Calculated properties

tetragonal LuYRh$_{8}$B$_{8}$ [P$\bar{4}$m2] | r²SCAN | net magnetic moment: 0.0 μB per atom
monoclinic In$_{6}$Te$_{7}$ [P2$_{1}$/m] | r2SCAN+rVV10 | net magnetic moment: 0.0 μB per atom
tetragonal CaLa$_{2}$S$_{2}$F$_{4}$ [I4/mmm] | r²SCAN | net magnetic moment: 0.0 μB per atom
orthorhombic Y2TiO5 [Pnma] | r2SCAN+rVV10 | net magnetic moment: 0.0 μB per atom